First-principles data

## Ga3 Sn1 V12 (Pmmm, No. 47)
DFT-r2SCAN results
cell parameter a: 4.821 angstrom
lattice parameter b: 4.828 angstrom
unit cell dimension c: 9.515 angstrom